At the DFT (LDA) level, tetragonal Al4Bi2AsSb (space group P-42m, no. 111) shows a lowest ω_opt(Γ) (< 0 if imaginary) of 49.40 cm-1.

According to DFT-PBE, monoclinic CdZn3STe3 (space group Pm, no. 6) (-1% biaxial strain in the (001) plane) has a longest Te bond length in the first coordination shell of 2.858 Å and an ε⊥ (normal to the (001) plane) of 0.928 %.

At the rev-vdW-DF2 level, tetragonal tungsten trisulfide (space group P-421m, no. 113) (at 1.5 GPa) shows an average volume per atom of 27.4 Å³ per atom.

At the SevenNet-l3i5+D3(BJ) (machine-learned potential) level, ZnSiO3 (space group R3m) shows an isotropic shear modulus μ (Hill approximation) of 26.10 GPa, a VRH Young's modulus of 70.60 GPa, an elastic constant C11 of 229.6 GPa, an elastic constant C12 of 172.1 GPa, an elastic constant C13 of 34.79 GPa and an elastic constant C33 of 50.62 GPa.

According to MACE-MPA-0+D3(BJ) (machine-learned potential), an isolated sheet of molybdenum disulfide (-1% biaxial strain in its plane) has an energy relative to the unstrained structure of 2.875 meV/atom and a mean in-plane 2D stress (positive = tensile) of -1.541 N/m.

According to DFT (r2SCAN), an isolated sheet of BiAsSeTe2 has an ionisation energy of 5.20 eV.

At the DFT (r2SCAN) level, orthorhombic ScPb2NbO6 (space group Pmm2, no. 25) (+1.6% uniaxial strain along [010]) (remark: doubtful) shows an electron effective mass of 1.05 m₀.

At the DFT (LDA) level, tetragonal Mg2GeZnO4 (space group P4/mmm, no. 123) shows a DOS within ~0.2 eV of EF of 0.071 states/eV per atom.

According to MS2, InGa4AlN6 (space group P3m1) (-3% uniaxial strain along [0001]) has an electron effective mass of 0.17 m₀.

At the DFT-PBE level, rhombohedral MgZnSn2O6 (space group R3, no. 146) (+1% biaxial strain in the (0001) plane) shows an average volume per atom of 12.0 Å³ per atom.

At the HSEsol level, orthorhombic Ca3In2As4 (space group Pnnm, no. 58) shows a calculated electronic band gap of 0.80 eV.

According to DFT (LDA), monoclinic AuSbW2O8 (space group P2, no. 3) has a calculated electronic band gap of 1.11 eV.

At the WC level, Zr4TaC5 (space group I4/mmm) shows a DOS within ~0.2 eV of EF of 0.203 states/eV per atom.

At the DFT-PBE level, orthorhombic Ag11CuSn4 (space group Pmm2, no. 25) (-1.2% biaxial strain in the (001) plane) (remark: doubtful: the k-mesh, or the interpolation on it, may be too coarse) shows a DOS within ~0.4 eV of EF of 0.263 states/eV per atom.

At the DFT (r2SCAN) level, cubic tantalum monoboride (space group Fm-3m, no. 225) (on the lattice of TaC) shows a DOS within ~0.2 eV of EF of 0.156 states/eV per atom and a mean carrier speed at the Fermi energy of 6.848 10⁵ m/s.

At the DFT (r2SCAN) level, thiospinel magnesium thiochromite shows a lowest ω_opt(Γ) (< 0 if imaginary) of 130.2 cm-1.

According to DFT-PBE, Nb4TiCN4 (space group R3m) has an average volume per atom of 10.7 Å³ per atom.

At the PBE+D3(BJ) level, trigonal W2Mo2S7Se (space group P3m1, no. 156) (-1% biaxial strain in the (0001) plane) shows a lattice constant a of 3.135 Å, a c lattice constant of 24.44 Å, a theoretical density of 6.889 g/cm3, a mean NN distance of 2.408 Å, a shortest Se–neighbor distance in the first coordination shell of 2.520 Å and a longest Se bond length in the first coordination shell of 2.520 Å.

According to PET-OMat-S (machine-learned potential), rhombohedral AlInGa2S6 (space group R3, no. 146) (+3.6% shear strain between [0001] and [1-100]) has an energy relative to the unstrained structure of 1.034 meV/atom and a shear stress component of 0.473 GPa.

At the SevenNet-l3i5 (machine-learned potential) level, Hf2GeSiO8 (space group I-4) (+1.6% biaxial strain in the (001) plane) shows an energy relative to the unstrained structure of 6.929 meV/atom and a ⟨σ∥⟩ (tension positive) of 6.709 GPa.

At the DFT-PBE level, InGaS3 (space group P63/mmc) (remark: doubtful: it includes the strain energy of another functional's geometry) shows a formation energy of -0.46 eV/atom.

According to DFT-PBEsol, hexagonal Pd6Ge2Si (space group P-6, no. 174) (-3.6% biaxial strain in the (0001) plane, other dimensions held) has a DOS within ~0.2 eV of EF of 0.189 states/eV per atom, an energy relative to the unstrained structure of 53.40 meV/atom and a ⟨σ∥⟩ (tension positive) of -17.96 GPa.

According to PET-OMAD-S (machine-learned potential), tetragonal In4PAs2Sb (space group I-42m, no. 121) has a formation energy of -0.16 eV/atom.

At the DFT (LDA) level, orthorhombic Hf3ZrO8 (space group Pmm2, no. 25) (+1% uniaxial strain along [001], other dimensions held) (remark: doubtful) shows a hole effective mass mh* harmonically averaged over directions of 1.232 m₀.